Computed values

[r2SCAN molecular dynamics] magnesium oxide in Fm3̄m, cubic, O PKA, PKA bonded to 6 Mg, 184-atom supercell, T = 0 K, recoil about 3° off [211] and 33° from the direction to a bonded neighbor, impact parameter 1.1 Å with the Mg atom 1.8 Å ahead, single trajectory at a PKA energy of 74 eV: final number of magnesium vacancies (V_Mg) = 0.00, final number of oxygen vacancies (V_O) = 1, final N_int + N_off-site + N_antisite = 2, number of atoms relocated to another lattice site of their own species = 1, final distance of the primary recoil atom from its original lattice site = 5.1 angstrom